Computed values

We ran PBE0-D3(BJ)/SMD//B3LYP-D4 on HF<sub>2</sub>⁻ attack on a Ge(OH)<sub>2</sub>F-OGe(OH)<sub>3</sub> cluster representing GeO<sub>2</sub> with Ge–O bond rupture in aqueous medium (microsolvated by 3 extra waters, 1 mol/L etchant, associative route) (remark: this method missed its lab check) and found that its ΔG<sub>TS4</sub> relative to the sum of the isolated reactants (Ge-O scission, T = 25 °C) is 2.8 kJ mol⁻¹ and its G<sub>rel</sub> of the product complex (25 °C, reference: infinitely separated reactants) is -26.9 kJ mol⁻¹.
We ran PBE0-D3(BJ)/SMD//B3LYP-D4 on Ge-Ge bond cleavage by F⁻ in the germanium cluster model GeF<sub>3</sub>-GeH<sub>3</sub> in water (microsolvated by 3 extra waters, 1 mol/L etchant, associative route) (remark: this method missed its lab check; in ωB97M-V/SMD it lies below a neighboring minimum, so is no barrier from that side) and found that its ΔG‡ of TS4 measured from the separated reactants at 25 °C (step with 2 H transfers) is 115.7 kJ mol⁻¹.
We ran ωB97M-V/SMD//B3LYP-D4 on the cleavage of the Si–O bond by H<sub>3</sub>PO<sub>4</sub> in water for the SiF<sub>3</sub>-OSi(OH)<sub>2</sub>F cluster model of SiO<sub>2</sub> (microsolvated by 3 extra waters, 1 mol/L etchant, associative route) (remark: this method missed its lab check) and found that its relative Gibbs free energy of transition state 4 at 25 °C (Si–O bond cleavage and H transfer, separated reactants = 0) is 36.4 kJ mol⁻¹ and its G<sub>rel</sub> of the product complex (25 °C, reference: infinitely separated reactants) is 25.7 kJ mol⁻¹.
When In–P bond oxidation in In(OH)<sub>2</sub>(H<sub>2</sub>O)-PH<sub>2</sub> (InP model cluster) by aqueous HO<sub>2</sub>⁻ (explicit solvation by 3 extra waters, 1 molar etchant, oxidation in more than one elementary step) is calculated with ωB97M-V/SMD//B3LYP-D4 (remark: this method missed its lab check; includes the metal's uptake of water; the metal may hold too few waters), the ΔG<sub>TS4</sub> relative to the sum of the isolated reactants (In-P scission, T = 25 °C) is -318.1 kJ mol⁻¹ and the G<sub>rel</sub> of the product complex (25 °C, reference: infinitely separated reactants) is -342.3 kJ mol⁻¹.
When the H<sub>3</sub>O⁺-assisted cleavage of the Si-N bond in SiH<sub>2</sub>(NH<sub>2</sub>)-NHSiH<sub>3</sub> (a model cluster for hydrogen-rich silicon nitride or polysilazane) by aqueous HF (explicit solvation by 3 extra waters, 1 molar etchant in preassociated form, associative channel) is calculated with r2SCAN-D4/SMD//B3LYP-D4 (remark: this method missed its lab check; in ωB97M-V/SMD it lies below a neighboring minimum, so is no barrier from that side), the Gibbs free energy of the fourth transition state (H transfer) relative to the separated reactants at 25 °C is -74.5 kJ mol⁻¹.
We ran ωB97M-V/C-PCM//B3LYP-D4 on the cleavage of the SiF-Si bond beneath the dimer of the H-capped Si9 cage model of Si(100) by HF<sub>2</sub>⁻ in water (microsolvated by 3 extra waters, 1 mol/L etchant, associative route) (remark: this method missed its lab check; in ωB97M-V/SMD it lies below a neighboring minimum, so is no barrier from that side) and found that its ΔG‡ of TS4 measured from the separated reactants at 25 °C (step with 2 H transfers) is 46.7 kJ mol⁻¹.
We ran r2SCAN-D4/SMD//B3LYP-D4 on the aqueous cleavage of the Si-O bond of SiF-O at a corner of the cage Si4O6, whose other corners bear H (a cluster model of SiO2) by H3PO4 (microsolvated by 3 extra waters, 1 mol/L etchant, associative route) (remark: this method missed its lab check) and found that its ΔG<sub>TS4</sub> relative to the sum of the isolated reactants (Si-O scission, T = 25 °C) is 19.5 kJ mol⁻¹ and its G<sub>rel</sub> of the product complex (25 °C, reference: infinitely separated reactants) is -71.9 kJ mol⁻¹.
We ran r2SCAN-D4/SMD//B3LYP-D4 on the aqueous cleavage of the Si-N bond of Si(NH2)2(OH)-NHSiH3 (a cluster model of silicon nitride) by acetic acid (microsolvated by 3 extra waters, 1 mol/L etchant, associative route) (remark: this method missed its lab check) and found that its Gibbs free energy of TS4 (Si–O bond formation) relative to the separated reactants at 25 °C is -1.1 kJ mol⁻¹, its ΔG for forming the fourth intermediate, an adduct, from the isolated reactants at 25 °C is -29.6 kJ mol⁻¹, its free energy of the fifth transition state (hydrogen transfer) with respect to the isolated reactants at 25 °C is 0.6 kJ mol⁻¹, its relative Gibbs energy of intermediate 5 (adduct, 25 °C, separated reactants = 0) is 0.6 kJ mol⁻¹, its Gibbs energy of the sixth transition state relative to the separated reactants (H transfer, 25 °C) is 4.6 kJ/mol and its Gibbs free energy change ΔG from the free reactants to the 6th intermediate (adduct) at 25 °C is 2.5 kJ mol⁻¹.
When acid attack by aqueous H<sub>3</sub>O⁺ on the silicon nitride model cluster Si(NH<sub>2</sub>)<sub>3</sub>-NHSiF<sub>3</sub> with hydrolysis of its Si–N bond (microsolvated by 3 extra waters, 1 mol/L etchant, associative route) is calculated with ωB97M-V/SMD//B3LYP-D4 (remark: this method missed its lab check), the ΔG‡ of TS4 measured from the separated reactants at 25 °C (step with 3 H transfers) is -20.1 kJ mol⁻¹, the ΔG for forming the fourth intermediate, an adduct, from the isolated reactants at 25 °C is -105.9 kJ mol⁻¹, the Gibbs energy of the fifth transition state relative to the separated reactants (Si-N breaks and H transfer, 25 °C) is 3.9 kJ/mol and the G<sub>rel</sub> of the product complex (25 °C, reference: infinitely separated reactants) is -102.4 kJ mol⁻¹.
When aqueous-phase Si–N bond cleavage by H2O in the silicon nitride model cluster Si(NH<sub>2</sub>)<sub>2</sub>F-NHSiH<sub>3</sub> (pure water, 3 explicit water molecules added, via the associative pathway) is calculated with r2SCAN-D4/SMD//B3LYP-D4 (remark: this method missed its lab check; in ωB97M-V/SMD it lies below a neighboring minimum, so is no barrier from that side), the Gibbs free energy of the fourth transition state (H transfer) relative to the separated reactants at 25 °C is 4.6 kJ mol⁻¹.
When neutral aqueous hydrolysis of Si(OSiH<sub>3</sub>)F<sub>2</sub>–OSiH<sub>3</sub> (a cluster mimicking SiO<sub>2</sub>) at the Si–O bond (pure water, 3 explicit water molecules added, via the associative pathway) is calculated with LC-ωPBE-D3(BJ)/SMD//B3LYP-D4 (remark: this method missed its lab check), the ΔG<sub>TS4</sub> relative to the sum of the isolated reactants (Si-O scission, T = 25 °C) is 47.8 kJ mol⁻¹ and the G<sub>rel</sub> of the product complex (25 °C, reference: infinitely separated reactants) is 26.3 kJ mol⁻¹.
When the aqueous cleavage of the Si-N bond of SiF3-N(SiH3)2 (a cluster model of silicon nitride) by water (helped by NH4⁺) (microsolvated by 3 extra waters, 1 mol/L etchant, associative route) is calculated with ωB97M-V/C-PCM//B3LYP-D4 (remark: this method missed its lab check), the ΔG<sub>TS4</sub> relative to the sum of the isolated reactants (Si-N scission, T = 25 °C) is 26.8 kJ mol⁻¹ and the G<sub>rel</sub> of the product complex (25 °C, reference: infinitely separated reactants) is -7.8 kJ mol⁻¹.
We ran PBE0-D3(BJ)/SMD//B3LYP-D4 on the aqueous cleavage of the In-P bond of In(OH)2(H2O)-PH2 (a cluster model of InP) by acetic acid (3 further explicit waters, etchant at 1 mol/L, a path on which the metal first binds the new group) (remark: this method missed its lab check; in ωB97M-V/SMD it lies below a neighboring minimum, so is no barrier from that side; includes the metal's uptake of water; the metal may hold too few waters) and found that its ΔG<sub>TS4</sub> relative to the sum of the isolated reactants (In-P scission, T = 25 °C) is 9.6 kJ mol⁻¹.
When the Si–N bond-breaking reaction between HF and Si(NH<sub>2</sub>)<sub>2</sub>(OH)-N(SiH<sub>3</sub>)<sub>2</sub> (silicon nitride in the cluster approximation) under aqueous conditions (microsolvated by 3 extra waters, 1 mol/L etchant, associative route) is calculated with PBE0-D3(BJ)/SMD//B3LYP-D4 (remark: this method missed its lab check; in ωB97M-V/SMD it lies below a neighboring minimum, so is no barrier from that side), the Gibbs free energy of the fourth transition state (H transfer) relative to the separated reactants at 25 °C is 5.7 kJ mol⁻¹.
When Si–N bond cleavage in SiF<sub>3</sub>-NHSiH<sub>3</sub> (a silicon nitride cluster model) by HF<sub>2</sub>⁻ with NH<sub>4</sub>⁺ in aqueous solution (explicit solvation by 3 extra waters, 1 molar etchant in preassociated form, associative channel) is calculated with ωB97M-V/C-PCM//B3LYP-D4 (remark: this method missed its lab check; no saddle was found, so a constrained structure stands in for it), the ΔG<sub>TS4</sub> relative to the sum of the isolated reactants (Si-N scission, T = 25 °C) is -46.5 kJ mol⁻¹.
When Si–N bond cleavage by H<sub>3</sub>PO<sub>4</sub> together with H<sub>3</sub>O⁺ in the silicon nitride cluster model Si(NH<sub>2</sub>)<sub>3</sub>-NH<sub>2</sub> in aqueous solution (explicit solvation by 3 extra waters, 1 molar etchant in preassociated form, associative channel) is calculated with LC-ωPBE-D3(BJ)/SMD//B3LYP-D4 (remark: this method missed its lab check; in ωB97M-V/SMD it lies below a neighboring minimum, so is no barrier from that side), the ΔG‡ of TS4 measured from the separated reactants at 25 °C (step with 2 H transfers) is -157.4 kJ mol⁻¹.
When the cleavage of the Si–O bond by H<sub>3</sub>PO<sub>4</sub> in water for the SiF<sub>3</sub>-OSi(OH)<sub>3</sub> cluster model of SiO<sub>2</sub> (microsolvated by 3 extra waters, 1 mol/L etchant, associative route) is calculated with ωB97M-V/C-PCM//B3LYP-D4 (remark: this method missed its lab check), the Gibbs free energy of the fourth transition state (H transfer) relative to the separated reactants at 25 °C is 42.6 kJ mol⁻¹, the ΔG for forming the fourth intermediate, an adduct, from the isolated reactants at 25 °C is 43.4 kJ mol⁻¹, the free-energy difference at 25 °C (fifth transition state, with Si–O cleavage, minus separated reactants) is 48.8 kJ mol⁻¹ and the G<sub>rel</sub> of the product complex (25 °C, reference: infinitely separated reactants) is 16.2 kJ mol⁻¹.
When the aqueous reaction Ge(OH)<sub>3</sub>-NHGe(OH)<sub>3</sub> + F⁻ (Ge–N cleavage, cluster model of an oxidized Ge nitride surface) (microsolvated by 3 extra waters, 1 mol/L etchant, associative route) is calculated with ωB97M-V/SMD//B3LYP-D4 (remark: this method missed its lab check), the ΔG<sub>TS4</sub> relative to the sum of the isolated reactants (Ge-N scission, T = 25 °C) is 33.3 kJ mol⁻¹ and the G<sub>rel</sub> of the product complex (25 °C, reference: infinitely separated reactants) is -11.3 kJ mol⁻¹.
We ran PBE0-D3(BJ)/SMD//B3LYP-D4 on aqueous Si–N bond cleavage in SiF<sub>3</sub>-N(SiH<sub>3</sub>)<sub>2</sub> (Si3N4 cluster model) by H2O with the assistance of H<sub>3</sub>PO<sub>4</sub> (microsolvated by 3 extra waters, 1 mol/L etchant, associative route) (remark: this method missed its lab check) and found that its ΔG<sub>TS4</sub> relative to the sum of the isolated reactants (Si-N scission, T = 25 °C) is 17.3 kJ mol⁻¹ and its G<sub>rel</sub> of the product complex (25 °C, reference: infinitely separated reactants) is -11.4 kJ mol⁻¹.
We ran r2SCAN-D4/SMD//B3LYP-D4 on the hydrolytic cleavage by H<sub>3</sub>O⁺(aq) of the Si–O bond in Si(OSiH<sub>3</sub>)<sub>2</sub>(NH<sub>2</sub>)-OSiH<sub>3</sub> (a molecular model of SiO_xN_y) (microsolvated by 3 extra waters, 1 mol/L etchant, associative route) (remark: this method missed its lab check) and found that its ΔG<sub>TS4</sub> relative to the sum of the isolated reactants (Si-O scission, T = 25 °C) is 26.3 kJ mol⁻¹ and its G<sub>rel</sub> of the product complex (25 °C, reference: infinitely separated reactants) is 8.5 kJ mol⁻¹.
We ran PBE0-D3(BJ)/SMD//B3LYP-D4 on aqueous Si-N scission of Si(OH)<sub>3</sub>-N(SiH<sub>3</sub>)<sub>2</sub> (SiN cluster model) by 2 HF (explicit solvation by 3 extra waters, 1 molar etchant in preassociated form, associative channel) (remark: this method missed its lab check) and found that its Gibbs energy of the fourth transition state relative to the separated reactants (Si-N breaks and 2 H transfers, 25 °C) is 51.1 kJ/mol and its G<sub>rel</sub> of the product complex (25 °C, reference: infinitely separated reactants) is -19.1 kJ mol⁻¹.
We ran LC-ωPBE-D3(BJ)/SMD//B3LYP-D4 on the aqueous Si etch reaction in which water assisted by NH2(CH2)2NH2 splits the Si-Si bond of the model cluster Si(SiH<sub>3</sub>)F<sub>2</sub>-SiH<sub>3</sub> (microsolvated by 3 extra waters, 1 mol/L etchant, associative route) (remark: this method missed its lab check) and found that its Gibbs free energy of the fourth transition state (H transfer) relative to the separated reactants at 25 °C is -1.8 kJ mol⁻¹ and its G<sub>rel</sub> of the product complex (25 °C, reference: infinitely separated reactants) is -137.9 kJ mol⁻¹.
We ran PBE0-D3(BJ)/SMD//B3LYP-D4 on the aqueous cleavage of the Si-N bond of Si(NH2)F2-N(SiH3)2 (a cluster model of silicon nitride) by F⁻ (3 further explicit waters, etchant at 1 mol/L, associative path) (remark: this method missed its lab check) and found that its relative Gibbs free energy of transition state 4 at 25 °C (Si–N bond cleavage and H transfer, separated reactants = 0) is 36.1 kJ mol⁻¹ and its G<sub>rel</sub> of the product complex (25 °C, reference: infinitely separated reactants) is -24.6 kJ mol⁻¹.
When the aqueous cleavage of the Si-O bond of Si(OSi(OH)3)2F-OSi(OH)3 (a cluster model of SiO2) by water (3 further explicit waters, in pure water, associative path) is calculated with LC-ωPBE-D3(BJ)/SMD//B3LYP-D4 (remark: this method missed its lab check), the ΔG<sub>TS4</sub> relative to the sum of the isolated reactants (Si-O scission, T = 25 °C) is 53.6 kJ mol⁻¹ and the G<sub>rel</sub> of the product complex (25 °C, reference: infinitely separated reactants) is 19.1 kJ mol⁻¹.
We ran r2SCAN-D4/SMD//B3LYP-D4 on the cleavage of the Si–Si bond in the Si cluster model SiH<sub>2</sub>(OH)-Si(OH)<sub>3</sub> by aqueous HF<sub>2</sub>⁻ (microsolvated by 3 extra waters, 1 mol/L etchant, associative route) (remark: this method missed its lab check; in ωB97M-V/SMD it lies below a neighboring minimum, so is no barrier from that side) and found that its Gibbs free energy of the fourth transition state (H transfer) relative to the separated reactants at 25 °C is 57.0 kJ mol⁻¹.
We ran PBE0-D3(BJ)/SMD//B3LYP-D4 on the cleavage of the Si–Si bond in the Si cluster model Si(OH)F<sub>2</sub>-SiH<sub>3</sub> by aqueous HF<sub>2</sub>⁻ (microsolvated by 3 extra waters, 1 mol/L etchant, associative route) (remark: this method missed its lab check; in ωB97M-V/SMD it lies below a neighboring minimum, so is no barrier from that side) and found that its Gibbs free energy of the fourth transition state (H transfer) relative to the separated reactants at 25 °C is 30.1 kJ mol⁻¹ and its free energy of TS5 (2 H transfers) relative to isolated reactants at 25 °C is 28.4 kJ mol⁻¹.
When Si-N bond breaking by F⁻ (aqueous, SiO_xN_y cluster model Si(OSiH<sub>3</sub>)<sub>2</sub>(NH<sub>2</sub>)-NHSiH<sub>3</sub>) (microsolvated by 3 extra waters, 1 mol/L etchant, associative route) is calculated with LC-ωPBE-D3(BJ)/SMD//B3LYP-D4 (remark: this method missed its lab check; in ωB97M-V/SMD it lies below a neighboring minimum, so is no barrier from that side), the Gibbs free energy of the fourth transition state (H transfer) relative to the separated reactants at 25 °C is 51.1 kJ mol⁻¹ and the free energy of the fifth transition state (hydrogen transfer) with respect to the isolated reactants at 25 °C is 59.0 kJ mol⁻¹.
We ran LC-ωPBE-D3(BJ)/SMD//B3LYP-D4 on aqueous-phase rupture of the Si–O linkage by the HF/H<sub>3</sub>O⁺ pair in gallium silicate modeled as the cluster Si(OH)<sub>3</sub>-OGa(OH)<sub>2</sub>(H<sub>2</sub>O) (explicit solvation by 3 extra waters, 1 molar etchant in preassociated form, associative channel) (remark: this method missed its lab check; in ωB97M-V/SMD it lies below a neighboring minimum, so is no barrier from that side; includes the metal's uptake of water; the metal may hold too few waters; forms with a further bridge, which can be much lower, were left out) and found that its Gibbs free energy of the fourth transition state (H transfer) relative to the separated reactants at 25 °C is 0.0 kJ mol⁻¹.
We ran LC-ωPBE-D3(BJ)/SMD//B3LYP-D4 on the aqueous cleavage of the Hf-O bond of Hf(OH)3-OZr(OH)3 (a cluster model of doped or mixed HfO2) by H3PO4 (1 M etchant, 3 more waters treated explicitly, bond from the metal to the incoming group forms first) (remark: this method missed its lab check; in ωB97M-V/SMD it lies below a neighboring minimum, so is no barrier from that side; includes the metal's uptake of water; the metal may hold too few waters; forms with a further bridge, which can be much lower, were left out) and found that its ΔG‡ of TS4 measured from the separated reactants at 25 °C (step with 2 H transfers) is -103.9 kJ mol⁻¹ and its free-energy difference at 25 °C (fifth transition state, with Hf–O cleavage, minus separated reactants) is -85.9 kJ mol⁻¹.
We ran ωB97M-V/C-PCM//B3LYP-D4 on the cleavage of the Si–O bond by HF in water for the SiF<sub>3</sub>-OSi(OH)F<sub>2</sub> cluster model of SiO<sub>2</sub> (microsolvated by 3 extra waters, 1 mol/L etchant, associative route) (remark: this method missed its lab check) and found that its relative Gibbs free energy of transition state 4 at 25 °C (Si–O bond cleavage and H transfer, separated reactants = 0) is 20.0 kJ mol⁻¹ and its G<sub>rel</sub> of the product complex (25 °C, reference: infinitely separated reactants) is 23.2 kJ mol⁻¹.
We ran PBE0-D3(BJ)/SMD//B3LYP-D4 on the aqueous cleavage of the Si-O bond of SiF3-OSi(CH3)3 (a cluster model of a silylated oxide or low-k film) by water (helped by H3PO4) (microsolvated by 3 extra waters, 1 mol/L etchant, associative route) (remark: this method missed its lab check) and found that its ΔG<sub>TS4</sub> relative to the sum of the isolated reactants (Si-O scission, T = 25 °C) is 58.9 kJ mol⁻¹ and its G<sub>rel</sub> of the product complex (25 °C, reference: infinitely separated reactants) is 27.7 kJ mol⁻¹.
When aqueous Si–O scission in a Si(OSiH<sub>3</sub>)<sub>2</sub>(OH)-OSiH<sub>3</sub> cluster used to model SiO<sub>2</sub> (H2O as the attacking species, F⁻ as the assisting anion) (microsolvated by 3 extra waters, 1 mol/L etchant, associative route) is calculated with ωB97M-V/SMD//B3LYP-D4 (remark: this method missed its lab check), the ΔG<sub>TS4</sub> relative to the sum of the isolated reactants (Si-O scission, T = 25 °C) is 65.4 kJ mol⁻¹ and the G<sub>rel</sub> of the product complex (25 °C, reference: infinitely separated reactants) is 20.9 kJ mol⁻¹.